| compound | system | functional | remark | adsorption energy (negative values indicate binding) [eV] | change in E_ads with respect to the pristine surface (positive = less strongly bound) [eV] |
|---|---|---|---|---|---|
| RuCp2 adsorbed on Ru(0001) precovered with 3.8 CO per nm² | lateral cell area: 1.59 nm² | r2SCAN+rVV10//rev-vdW-DF2 | the same calculation in rev-vdW-DF2 missed its lab check on clean surfaces | -1.79 | -0.35 |